Simulation summary

Crystal, Symmetry, System, Functional, Result
CuZn2GaTe4, "I-42m, No. 121", -, "an optimally tuned hybrid (PBE-based, with a spin-orbit correction)", calculated lowest direct band gap minus fundamental band gap from the optimally tuned hybrid 0.00 eV
ilmenite-type magnesium metastannate, -, "(11-20) surface plane, against: InP", "HSE06, as a correction to r²SCAN", ionisation energy calculated with HSE06 8.97 eV; electron affinity (EA) from the HSE06 hybrid functional 4.46 eV